Computed values

Crystal; Space group; Case; Theory; Remark; Result
magnesium zinc mercury telluride MgZn₃Hg₂Te₆; C2; +1.6% isotropic strain within the (001) plane; HSE06; -; "cell parameter a 6.405 Å; b-axis lattice constant 19.41 Å; lattice constant c 6.203 Å; mass per unit volume 5.976 g/cm³; ⟨d_NN⟩ 2.718 Å; min. Hg–1NN distance 2.835 Å"
Nb-Cr compound Nb₃Cr; C2/m; -; r2SCAN; -; calculated energy band gap 0.0 eV
VPt4Ge3; I4/mmm; -; PBEsol; -; "electronic density of states near the Fermi level (within about 0.2 eV) 0.770 states/eV per atom; degree of spin polarisation around E_F 34.85 %; max. atomic spin moment m_s 1.212 μ_B; magnetocrystalline anisotropy K per atom (K > 0 for an easy axis) -0.124 meV per atom; K_MCA (> 0 for an easy axis) -1.300 MJ/m³; μ_orb of the most magnetic element 0.124 μ_B"
V2MoTiN4; P-6m2; on the lattice of V2MoCrN4; HSE06; -; bulk modulus B 436 GPa
Ca-Ga-Sn compound CaGaSn; P6₃/mmc; pressure: 2 GPa; PET-MAD-S 1.6 (machine-learned potential); -; V/N 24 A^3/atom
potassium silver cobalt chloride K₂AgCoCl₆; P-3m1; -; PBEsol; doubtful; static dielectric constant 8
Mn-W-Cr compound MnWCr₄; Pmma; -; PET-OMat-S (machine-learned potential); -; E_form 0.1 eV/atom
europium nickel copper arsenide Eu₂NiCuAs₂; P-6m2; -; HSE06; -; total magnetic moment per atom 2.3 μB per atom
AlB₃N₄; Amm2; -; N12; doubtful; hole conductivity effective mass (directional harmonic mean) 1.362 m_e
tungsten molybdenum telluride W₂MoTe₆; C2/m; -; rev-vdW-DF2; -; electronic density of states near the Fermi level (within about 0.2 eV) 0.476 states/eV per atom
Fe-Pt-Pd compound FePt₆Pd; I4/mmm; -; MACE-MPA-0 (machine-learned potential); -; E_form -0.1 eV/atom
calcite-type FeBO₃; R-3c; +2% uniaxial deformation along [0001]; LDA; -; total magnetic moment per atom 0.0 μB per atom
lanthanum chromium copper phosphide La₂CrCu₃P₄; P-4m2; -; PBEsol; -; E_form -0.7 eV/atom
BAsH₅Br; Cmc2₁; -; HSE12; -; calculated energy band gap 6.3 eV
Ti₂Co₃NiSiGe₃; P1; -2% uniaxial deformation along [100]; LDA; -; calculated energy band gap 0.0 eV
magnesium cadmium zinc selenide MgCdZnSe₃; P6₃mc; pressure: 1.5 GPa; r2SCAN; -; V/N 25 A^3/atom
PbGe₄SiN₈; I-4; -; GLLB-SC; -; calculated minimum direct band gap 2.528 eV
Pt-Ni-Cd compound Pt₄NiCd; P4/mmm; -; PBEsol; -; "mass per unit volume 17.80 g/cm³; ⟨d_NN⟩ 2.681 Å; cell parameter a 2.788 Å; lattice constant c 11.42 Å; mean Cd-site bond distance (CN = 12) 2.838 Å"
barium lead tin oxide BaPbSn₂O₆; Amm2; -; revTPSS; -; E_form -1.9 eV/atom
PbTiTeO₆; P-6c2; -; PBEsol; -; "hole conductivity effective mass (directional harmonic mean) 0.642 m_e; Hill-averaged shear modulus G_H 37.11 GPa; modulus of elasticity (Hill average) 99.34 GPa; elastic stiffness coefficient c11 204.6 GPa; elastic stiffness coefficient c12 122.9 GPa"
MgZn2O3; P3m1; -; r2SCAN; -; "cell parameter a 3.227 Å; lattice constant c 7.878 Å; mass per unit volume 4.747 g/cm³; ⟨d_NN⟩ 1.969 Å"
zirconium niobium carbide ZrNbC; P-3m1; pressure: 5 GPa; r2SCAN+rVV10; -; electronic density of states near the Fermi level (within about 0.4 eV) 0.640 states/eV per atom
InGa₄As₃Sb₂; R3m; -; PET-OMat-S (machine-learned potential); -; lowest Γ-point phonon frequency excluding acoustic modes (imaginary reported as negative) 32.72 1/cm
WRe₂S₂Se₂Te₂; P3m1; -; r2SCAN+rVV10; -; V/N 21 A^3/atom